First-principles data

compound & space group & system & method & D(E) averaged from about 0.4 eV below to about 0.4 eV above EF [states/eV per atom] \\
\hline
AuCu7Sn8 & P2/m & neutral H interstitial, 32-atom cell & AM05 & 0.330 \\
rhombohedral Ti3VWC5 & No. 160 & B substitutional on C (B_C) (site 4 of 5), 1 in 20 & N12 & 0.367 \\
ZrSi2 & Cmcm & Sc substituting for Zr, 10% Sc & rev-vdW-DF2 & 0.239 \\
InGaAs2 & Amm2 & - & r2SCAN & 0.326 \\